{"formula": "La2Ta2O5Se2", "sg": "#139", "xc": "r2SCAN", "lattice parameter a [Å]": 4.083, "cell parameter along the c axis [Å]": 23.41, "crystal density [g/cc]": 7.466, "nearest-neighbor distance averaged over all atoms [Å]": 2.244, "shortest interatomic distance [Å]": 1.884}
{"formula": "PtAu3Pd2Cu6", "sg": "#107", "xc": "EAM (force field)", "remark": "doubtful: it relaxed to a cell whose proportions differ from the given one's by over 8%", "G_VRH [GPa]": 39.94, "Hill-averaged Young's modulus [GPa]": 109.5, "maximum zone-centre vibrational frequency of the computational cell [cm⁻¹]": 223.9, "mixing energy relative to Pt2PdCu3 and Au2PdCu3 in the P4/mmm structure [meV/atom]": 29.49, "Poisson's ratio (Voigt–Reuss–Hill average)": 0.371, "longitudinal wave velocity of the polycrystalline aggregate [km s⁻¹]": 3.748}
{"formula": "HfTiZnGa", "sg": "#119", "xc": "PET-OMAD-S (machine-learned potential)", "C44 [GPa]": 85.66, "Poisson's ratio (Voigt–Reuss–Hill average)": 0.300, "longitudinal wave velocity of the polycrystalline aggregate [km s⁻¹]": 4.497, "speed of sound (shear waves, polycrystal) [km s⁻¹]": 2.402, "θ_D^el [K]": 315.1}
{"formula": "A15 Mo3Sn", "case": "Y_Mo, 1 in 24", "xc": "HSE06", "energy of substitution [eV]": 0.60}
{"formula": "AgNCO", "sg": "#11", "case": "Ge_N, 1 in 8", "xc": "HSE06+D3(BJ)", "remark": "doubtful: it includes the strain energy of another functional's geometry", "energy of substitution [eV]": 2.67}
{"formula": "Na2IrF6", "sg": "#162", "case": "neutral Va_F, 27-atom cell", "xc": "PBEsol", "N(E) within ~0.4 eV of E_F [states/eV per atom]": 0.587, "spin polarization P close to the Fermi level [%]": -41.51, "total spin moment per cell [μ_B]": 2, "largest local magnetic moment (spin contribution) [μ_B]": 0.474}
{"formula": "(110) Co2PtNi2Al5 surface", "sg": "#123", "case": "4.0 Å film", "xc": "r2SCAN", "vacuum work function [eV]": 4.85}
{"formula": "Cs3MnH5", "sg": "#140", "case": "neutral Va_Mn, 36-atom cell", "xc": "HISS", "calculated largest spacing between adjacent energy levels near the Fermi level [eV]": 1.470, "calculated energy gap between occupied and unoccupied states [eV]": 0.061, "total spin moment per cell [μ_B]": 13, "largest local magnetic moment (spin contribution) [μ_B]": 3.849}
{"formula": "PtFeO2", "case": "slab model of the (11-20) surface, about 8 Å thick (on the ordered crystal's own axes), with Co for the outermost Fe", "xc": "PBEsol", "calculated band gap [eV]": 0.00}
{"formula": "Zr4Co3NiSi4", "sg": "#6", "xc": "r2SCAN", "N(E) within ~0.4 eV of E_F [states/eV per atom]": 0.652, "mixing energy relative to ZrCoSi and ZrNiSi in the Pnma structure [meV/atom]": 6.013}
{"formula": "Cd3Hg3S2Se4", "sg": "#1", "xc": "PBEsol", "cell volume per atom [A^3/atom]": 27.4}
{"formula": "(10-10) MgScPt surface", "sg": "#189", "case": "6.1 Å film", "xc": "HSE06", "N(E) within ~0.2 eV of E_F [states/eV per atom]": 0.575}
{"formula": "SrCO3", "sg": "#40", "xc": "TM", "conduction-band effective mass [m_0]": 0.67}
{"formula": "(110) MgIrAgIn surface", "sg": "#216", "case": "9.1 Å film", "xc": "LDA (VWN)", "N(E) within ~0.2 eV of E_F [states/eV per atom]": 0.394}
{"formula": "(001) BaPt4Al4 surface", "sg": "#87", "case": "9.2 Å film", "xc": "BEEF-vdW", "vacuum work function [eV]": 4.59}
{"formula": "NiSiO3", "sg": "#15", "case": "neutral Va_Ni (4-fold site), 40-atom cell, from the pure elements", "xc": "SOGGA11", "remark": "doubtful: it includes the strain energy of another functional's geometry", "formation enthalpy [eV]": 1.21}
{"formula": "BaMgAgGe2", "sg": "#119", "xc": "HSE06", "N(E) within ~0.2 eV of E_F [states/eV per atom]": 0.227}
{"formula": "Ta12FeOsRu2", "sg": "#8", "xc": "HSE06", "N(E) within ~0.4 eV of E_F [states/eV per atom]": 0.468, "mixing energy relative to Ta6FeRu and Ta6OsRu in the C2/m structure [meV/atom]": 0.414}
{"formula": "SnSi3C2Ge2", "sg": "#5", "case": "neutral Va_Si (site 2 of 2), 32-atom cell", "xc": "TPSSh", "remark": "doubtful", "calculated largest spacing between adjacent energy levels near the Fermi level [eV]": 0.226, "calculated energy gap between occupied and unoccupied states [eV]": 0.226}
{"formula": "Au", "sg": "#229", "case": "Ti_Au, 1 in 32", "xc": "PBEsol", "lattice parameter a [Å]": 3.241, "doped-site bond distance d_avg, averaged over the 8 nearest neighbours [Å]": 2.777, "relative change in volume per atom [%]": -0.315}
{"formula": "Fe2TiO5", "sg": "C2/c", "case": "V substituting for Ti, 1 in 4", "xc": "r²SCAN+rVV10", "energy of substitution [eV]": 2.14}
{"formula": "Sc2Ti2Sn2N", "sg": "#139", "xc": "LDA", "N(E) within ~0.2 eV of E_F [states/eV per atom]": 0.783}
{"formula": "HfTiV2Se8", "sg": "#12", "case": "2D sheet, 2 layers", "xc": "r2SCAN", "vacuum work function [eV]": 5.72}
{"formula": "(11-20) Nb4B2SnS surface", "sg": "#187", "case": "6.6 Å film", "xc": "LDA", "remark": "doubtful: it includes the strain energy of another functional's geometry", "surface energy [J/m^2]": 2.88}